Computed values

amorphous Zn42Ge29Ga16Hf13 oxide | DFT (r2SCAN) (remark: a learned potential made the glass) | static dielectric constant 12.9
amorphous Si91Y9 oxynitride with 17% N | r2SCAN+rVV10 (remark: a learned potential made the glass) | density 2.644 g/cm³ | Young's modulus 95.2 GPa | mean coordination of the cations 4.15 | mean bond length 1.729 Å | formation energy -2.66 eV/atom
amorphous tantalum zirconium niobium oxide (Zr/(Ta+Zr+Nb) = 0.23, Nb/(Ta+Zr+Nb) = 0.05) | r2SCAN+rVV10 (remark: a learned potential made the glass) | density 6.881 g/cm³ | Young's modulus 89.6 GPa | mean coordination of the cations 5.83 | mean bond length 2.011 Å | formation energy -3.13 eV/atom
amorphous ITO (In:Sn = 72:28) | r2SCAN+rVV10 (remark: a learned potential made the glass) | density 6.832 g/cm³ | Young's modulus 121 GPa | mean coordination of the cations 5.78 | mean bond length 2.138 Å | formation energy -1.78 eV/atom
amorphous tin indium zirconium zinc oxide (In/(Sn+In+Zr+Zn) = 0.35, Zr/(Sn+In+Zr+Zn) = 0.17, Zn/(Sn+In+Zr+Zn) = 0.12) | r2SCAN with HSE06's shift (remark: a learned potential made the glass) | refractive index at 633 nm 2.076
amorphous Si95Al5 oxynitride with 83% N | DFT (r2SCAN) (remark: a learned potential made the glass) | static dielectric constant 8.10
amorphous zirconium tantalum titanium oxide (Ta/(Zr+Ta+Ti) = 0.24, Ti/(Zr+Ta+Ti) = 0.11) | r2SCAN+rVV10 (remark: a learned potential made the glass) | density 6.153 g/cm³ | Young's modulus 132 GPa | mean coordination of the cations 6.43 | mean bond length 2.089 Å | formation energy -3.46 eV/atom
amorphous tantalum titanium gallium oxide (Ti/(Ta+Ti+Ga) = 0.4, Ga/(Ta+Ti+Ga) = 0.11) | DFT (r2SCAN) (remark: a learned potential made the glass) | static dielectric constant 20.9
amorphous tantalum titanium zirconium yttrium oxide (Ti/(Ta+Ti+Zr+Y) = 0.27, Zr/(Ta+Ti+Zr+Y) = 0.27, Y/(Ta+Ti+Zr+Y) = 0.15) | DFT (r2SCAN) (remark: a learned potential made the glass) | static dielectric constant 21.8
amorphous Zr-Ge-Hf-O (cation ratio Zr:Ge:Hf = 90:5:5) | DFT (r2SCAN) (remark: a learned potential made the glass) | static dielectric constant 23.0
amorphous Ge–Te–S (47 at.% Ge, 20 at.% Te and 33 at.% S) | r2SCAN with HSE06's shift (remark: a learned potential made the glass) | refractive index at 1550 nm 3.718
amorphous tantalum aluminum titanium oxide (Al/(Ta+Al+Ti) = 0.27, Ti/(Ta+Al+Ti) = 0.08) | r2SCAN with HSE06's shift (remark: a learned potential made the glass) | calculated Tauc gap 4.64 eV | refractive index at 633 nm 2.030
amorphous Co72B14Fe14 | DFT (r2SCAN) (remark: a learned potential made the glass) | density 8.339 g/cm³ | mean coordination 12.3 | mean bond length 2.448 Å | formation energy 0.0484 eV/atom
amorphous SiLaAlON (33.7 at.% Si, 4.1 at.% La, 2.8 at.% Al, 22.6 at.% O and 36.8 at.% N) | r2SCAN with HSE06's shift (remark: a learned potential made the glass) | refractive index at 633 nm 1.911
amorphous lead silicon oxide (Si/(Pb+Si) = 0.5) | r2SCAN with HSE06's shift (remark: a learned potential made the glass) | calculated Tauc gap 3.97 eV | refractive index at 633 nm 1.950
amorphous Si56N39O5 at 2.488 g/cm³ | r2SCAN+rVV10 (remark: a learned potential made the glass) | Young's modulus 162 GPa | mean coordination 3.46 | mean bond length 1.921 Å | formation energy -0.805 eV/atom | pressure -4.2 GPa
amorphous C:H (20 at.% H, 2.340 g/cc) | r2SCAN+rVV10 (remark: a learned potential made the glass) | Young's modulus 298 GPa | mean coordination 3.30 | mean bond length 1.474 Å | formation energy 0.399 eV/atom | pressure 5.3 GPa
amorphous boron aluminum phosphorus oxide (Al/(B+Al+P) = 0.32, P/(B+Al+P) = 0.23) | r2SCAN with HSE06's shift (remark: a learned potential made the glass) | calculated Tauc gap 7.57 eV | refractive index at 633 nm 1.512
amorphous Sn–Ge–Si–Te (6 at.% Sn, 18 at.% Ge, 16 at.% Si and 60 at.% Te) | DFT (r2SCAN) (remark: a learned potential made the glass) | static dielectric constant 17.6
amorphous Ge–Te–Se–S (46 at.% Ge, 13 at.% Te, 19 at.% Se and 22 at.% S) | r2SCAN+rVV10 (remark: a learned potential made the glass) | density 4.482 g/cm³ | Young's modulus 29.9 GPa | mean coordination 2.90 | mean bond length 2.476 Å | formation energy -0.115 eV/atom
amorphous Sn–Ge–Se (15 at.% Sn, 21 at.% Ge and 64 at.% Se) | r2SCAN with HSE06's shift (remark: a learned potential made the glass; this method failed a lab check: Tauc gap, between like materials) | calculated Tauc gap 1.23 eV
amorphous Ge–As–Te–Se (13 at.% Ge, 40 at.% As, 8 at.% Te and 39 at.% Se) | DFT (r2SCAN) (remark: a learned potential made the glass) | static dielectric constant 11.8
amorphous Ge19As17Se64 | r2SCAN with HSE06's shift (remark: a learned potential made the glass) | refractive index at 1550 nm 2.521
amorphous Si–Te (49 at.% Si and 51 at.% Te) | r2SCAN+rVV10 (remark: a learned potential made the glass) | density 4.076 g/cm³ | Young's modulus 26.8 GPa | mean coordination 2.99 | mean bond length 2.484 Å | formation energy 0.0512 eV/atom
amorphous zinc indium tungsten oxide (In/(Zn+In+W) = 0.31, W/(Zn+In+W) = 0.19) | DFT (r2SCAN) (remark: a learned potential made the glass) | static dielectric constant 14.8
amorphous Si75Zr25 oxynitride with 7% N | r2SCAN with HSE06's shift (remark: a learned potential made the glass) | calculated Tauc gap 4.96 eV | refractive index at 633 nm 1.688
amorphous aluminum hafnium scandium silicon oxide (Hf/(Al+Hf+Sc+Si) = 0.22, Sc/(Al+Hf+Sc+Si) = 0.21, Si/(Al+Hf+Sc+Si) = 0.16) | DFT (r2SCAN) (remark: a learned potential made the glass) | static dielectric constant 11.6
amorphous Si53Al35Y12 oxide | r2SCAN+rVV10 (remark: a learned potential made the glass) | density 2.927 g/cm³ | Young's modulus 88.9 GPa | mean coordination of the cations 4.41 | mean bond length 1.809 Å | formation energy -3.12 eV/atom
amorphous tin silicon tungsten oxide (Si/(Sn+Si+W) = 0.12, W/(Sn+Si+W) = 0.08) | DFT (r2SCAN) (remark: a learned potential made the glass) | static dielectric constant 13.9
amorphous Nb83Ta17 oxide | r2SCAN+rVV10 (remark: a learned potential made the glass) | mean coordination of the cations 5.45 | mean bond length 1.947 Å | formation energy -2.87 eV/atom
amorphous (Hf$_{0.95}$Zr$_{0.05}$)O$_2$ | r2SCAN+rVV10 (remark: a learned potential made the glass) | density 9.328 g/cm³ | Young's modulus 145 GPa | mean coordination of the cations 6.51 | mean bond length 2.107 Å | formation energy -3.73 eV/atom
amorphous In–As–Se (16 at.% In, 7 at.% As and 77 at.% Se) | r2SCAN with HSE06's shift (remark: a learned potential made the glass) | refractive index at 1550 nm 2.911